InGa2ScN4 (space group P3m1)
functional: GGA-PBEsol
formation energy: -0.65 eV atom⁻¹